First-principles data

clean Cu(111), surface Cu atom (bonded to 9 Cu, and to Hf of the adsorbate; 0.1 Å above the adsorbate-free surface's top heavy atom) beside intact adsorbed Hf(NEtMe)4, coverage 0.67 per nm²
functional: r²SCAN+rVV10
minimum bond distance r<sub>min</sub>(Cu–Cu): 2.47 angstrom
length of the longest copper–copper bond: 2.57 angstrom
Cu–Hf bond length to the adsorbate: 3.07 angstrom